{"compound": "MgPb2SnTe4", "space_group": "C2/m, no. 12", "method": "PBEsol", "remark": "doubtful", "static dielectric constant": 101}
{"compound": "Ca2Hf3O8", "space_group": "C2/m, no. 12", "system": "applied [100]–[010] shear of +1.5%", "method": "PBEsol", "static dielectric constant": 16}
{"compound": "Ba3SrAu2O4Br2", "space_group": "Cm", "system": "on the lattice of Ba3SrAu2O4I2", "method": "r2SCAN", "static dielectric constant": 10}
{"compound": "CsNaGe2H6", "space_group": "Pm", "method": "PBEsol", "static dielectric constant": 10}